Computed values

We ran r2SCAN + dilute-defect thermodynamics on Re2Al (No. 139) (Al-rich by 0.2 at.%) (remark: this method missed its lab check on diffusion in compounds) and found that its effective activation energy for diffusion along c via the Re antisite-vacancy pair at 300 °C (formation + migration) is 11.13 eV.